According to one-shot HSE06 on r2SCAN+rVV10 orbitals and geometries, an unsupported (101) nanosheet comprising 8 cationic layers of orthorhombic Pca21-HfO₂ (P ∥ c, 3 × (O → NH) per face, 36 Å² cell) (remark: this method missed its lab check; it may have no barrier to the lower form; sensitive to the arrangement of H; only metastable; the k-mesh can miss a band edge) has an ionization energy from the bulk VBM at the positive polar surface of 5.72 eV and a bulk-based ionization potential (IP) of the negative polar face of 7.57 eV.
At the r2SCAN+rVV10 level, a free-standing (111) film of 3 cation layers cut from polar orthorhombic (Pca21) Hf0.5Zr0.5O2 (polar axis c, Hf and Zr in alternate planes, with 1 × (F⁻ added on the positive face and O replaced by F on the negative face) per 45 Å² cell) (remark: the same calculation in HSE06 missed its lab check; the k-mesh can miss a band edge) shows an ionization energy from the bulk VBM at the positive polar surface of 7.68 eV and a bulk-based ionization potential (IP) of the negative polar face of 7.30 eV.
According to r2SCAN+rVV10, an unsupported (1̄11) nanosheet comprising 5 cationic layers of m-ZrO₂ (P21/c) (bare slab subjected to a biaxial strain of -1.5%) (remark: not checked against measurements; the k-mesh can miss a band edge) has an E_vac − E_VBM averaged over both surfaces of 6.96 eV, an electron affinity averaged over both surfaces of 3.01 eV and a calculated bandgap (counting any surface states) of 3.95 eV.